A C atom (in C7H5O2Ru; bonded to H, 2 C and Ru; one of 5 alike) of the adsorbed product of the step O-H* + RuCpEt(CO)2 → O-Ru(C5H5)(CO)2* + C2H6 on (101)-oriented α-cristobalite SiO$_{2}$ with a single-silanol surface concentration of 4.9 × 10¹⁴ cm⁻² (adsorbate coverage of 0.61 per nm²) was studied in r2SCAN ΔSCF on r2SCAN+rVV10 geometries (remark: its lab check passed, but had no case like this; the product may have lower forms), where its BE(C 1s) relative to E$_{vac}$ of the surface prior to adsorption (single-line experimental calibration) equals 291.38 eV. A C atom (in C2H6B; bonded to 3 H and B, and to Ir of the surface) of reacted BMe3 (split into C2H6B (on Ir) and CH3 (on Ir)) on clean Ir(111) (adsorbate coverage of 0.98 per nm²) was studied in r2SCAN ΔSCF on r2SCAN+rVV10 geometries (remark: its lab check passed, but had no case like this; other products may be lower), where its BE(C 1s) relative to the Fermi edge with single-line experimental calibration equals 283.48 eV.